Ru2Co3Ni9Zn2 (Fmm2)
functional: r²SCAN
density of states within about 0.4 eV of the Fermi level: 0.930 states/eV per atom
spin polarisation near the Fermi level: -22.90 %
largest spin moment on one atom: 1.813 μB

alpha-Ga2O3 (R-3c), substitutional hafnium impurity at the gallium site, doped with 3.57% hafnium
functional: N12
calculated widest gap near the Fermi level: 2.936 eV
calculated gap between filled and empty levels: 0.000 eV
expt.: undoped Ga2O3 (α, corundum, R-3c): band gap 5.1 eV

BaSO4 (Pnma), (100) surface, 8.8 Å film
functional: vdW-DF3-opt1
remark: doubtful: it includes the strain energy of another functional's geometry
surface energy: 0.75 J/m2

Ti3VN4 (Pm-3m)
functional: r²SCAN
volume: 9.4 Å³/atom

TlOCl (Pmmn), atomically thin sheet, 1L
functional: HSEsol
calculated smallest direct gap: 2.608 eV

Au3Ag6In2, (001)-oriented film, ~10 Å thick, indexed on the ordered crystal's axes
functional: DFT-LDA
remark: doubtful
density of states within about 0.2 eV of the Fermi level: 0.300 states/eV per atom

LuPtAl (Pnma), (001) surface plane, d_slab = 11.5 Å
functional: GGA-PBEsol
work function: 3.49 eV

MgY2Te4 (I41/amd), Cu substituting for Mg, 1 in 4
functional: rMS-RPBEl
calculated widest gap near the Fermi level: 0.549 eV
calculated gap between filled and empty levels: 0.000 eV